Compound; Symmetry; Theory; E_f [eV/atom]
Ba3Be3As2PH3; R3; DFT-PBEsol; -0.73